Calculated properties

the reaction RuCp2* → Ru(cyclo[CCHCHCHCH])(Cp)* + H* on Ru(0001) precovered with 7.5 CO per nm², 1.59 nm² cell
functional: optB88-vdW//rev-vdW-DF2
remark: the same calculation in rev-vdW-DF2 missed its lab check on clean surfaces' barriers; any barrier to entering the layer is left out
E_a,app (from the gas-phase reactant): -0.94 eV

the reaction H2O2* → 2 OH* on Ir(111) precovered with 7.8 Cl per nm², 1.03 nm² cell
functional: r2SCAN+rVV10//rev-vdW-DF2
remark: the same calculation in rev-vdW-DF2 missed its lab check on clean surfaces' barriers; the saddle has no imaginary mode on a rigid slab; the layer rearranges into a higher form than its reference, and a lower one may exist; the search may have missed a lower arrangement of the layer; any barrier to entering the layer is left out; the saddle is mainly another motion than the bond's breaking
E_a,app (from the gas-phase reactant): -0.59 eV

*HCOOH → *CHOH + *O on CH2CHCH2*-precovered Mo(321), 2.7 CH2CHCH2* nm⁻², lateral cell area: 1.11 nm²
functional: r2SCAN+rVV10//rev-vdW-DF2
remark: the same calculation in rev-vdW-DF2 missed its lab check on clean surfaces' barriers; any barrier to entering the layer is left out
E_a,app (from the gas-phase reactant): -1.60 eV

N2H4* → NH2NH* + H* on Rh(111) with 1.3 hfac ligands per nm² preadsorbed, 1.57 nm² cell, hfac: hexafluoroacetylacetonate
functional: r2SCAN+rVV10//rev-vdW-DF2
remark: the same calculation in rev-vdW-DF2 missed its lab check on clean surfaces' barriers; any barrier to entering the layer is left out; the slab's lower magnetic state isn't used
E_a,app (from the gas-phase reactant): -1.22 eV